Q: What does MS-B86bl give for Al4Cu2Fe (R-3m, no. 166)?
A: The computed Eg is 0.00 eV.

Task: estimate the optB88-vdW result for Ga6N2As3Sb (Pmm2, no. 25).
Answer: computed Eg 0.00 eV

In experiments on Au2Al (phase not stated), the band gap is 0 eV (metallic, no gap).
Task: estimate the HSE06 result for Au2Al (Fm-3m).
Answer: computed Eg 0.00 eV

Q: What does HSE06 give for Tl2Zn3Se6 (R3, no. 146)?
A: The computed Eg is 0.78 eV.

Task: estimate the HSE06 result for the (001) surface of BaPdGe (P213) (10.1 Å film).
Answer: computed Eg 0.00 eV

Q: What does PBEsol give for Ba4Ca2FeRuSe12 (C2/m) (remark: doubtful: the gap is so narrow that the bands may be crossed or inverted)?
A: The computed Eg is 0.03 eV.

Q: What does HSE06 give for the (10-11) Au2Ca4Ge surface (R-3m, no. 166) (4.3 Å film)?
A: The computed Eg is 0.00 eV.

Task: estimate the HISS+SOC result for HgPb2S3 (C2/m, no. 12).
Answer: computed Eg 1.30 eV

Task: estimate the r2SCAN+D3(BJ)+SOC result for GaCuHf2 (Fm-3m, no. 225).
Answer: computed Eg 0.00 eV

Task: estimate the HSE06 result for Ni3Pt4Mo2 (C2/m, no. 12).
Answer: computed Eg 0.00 eV

Q: What does HSE06 give for AgNa3Ra2Si2S8 (P2, no. 3)?
A: The computed Eg is 3.45 eV.

Task: estimate the HSE06 result for In4PtPdZr2 (P4/mmm, no. 123).
Answer: computed Eg 0.00 eV

Task: estimate the r2SCAN+D3(BJ) result for the (1 0 0) Ga2IrTi5 surface (I4/mmm, no. 139) (11.3 Å film).
Answer: computed Eg 0.00 eV

Q: What does rVV10 give for LaFCl2 (Cmcm, no. 63)?
A: The computed Eg is 3.88 eV.

Q: What does HSE12s give for the (0 1 0) PdHfSi surface (P21/m, no. 11) (5.8 Å film)?
A: The computed Eg is 0.00 eV.

Q: What does vdW-DF2 give for the (1 0 0) Al8Nb3 surface (C2/m, no. 12) (13.8 Å film)?
A: The computed Eg is 0.00 eV.